[r2SCAN] Ba3Au2Sn3 in Cmcm: shear modulus = 16 GPa, modulus of elasticity = 42 GPa
[r²SCAN+rVV10] TbScTe in P4/nmm: formation energy = -1.07 eV atom⁻¹
[r²SCAN+U] Ba2Cr2Ti4O13 in C2/m: largest atom-resolved magnetic moment = 2.35 μ_B, magnetisation μ0M = 0.00 T, magnetic energy difference ΔE = E_other − EFM (lowest-energy other order) = -6 meV per magnetic atom
[r²SCAN+rVV10] Sn2TeS2 in Ama2: formation energy = -0.28 eV atom⁻¹
[r²SCAN+rVV10] HgCd2Te2Se in I-4m2: calculated density = 6.47 g/cc, energy above the convex hull of competing phases = 15 meV atom⁻¹, atomisation energy per atom = 2.30 eV atom⁻¹
[PBEsol] TiWCu in P4/nmm: total magnetic moment per atom = 0.00 μ_B/atom
[r2SCAN] Sr3Hg2(100) in P4/mbm: specific surface energy = 0.50 J/m2
[Meep, on r²SCAN] Hf3CuSi3 in C2/m: wire grid polarizer contrast ratio at 365 nm = 34.5 dB, wire-grid transmission for the passed polarisation at 365 nm = 64 %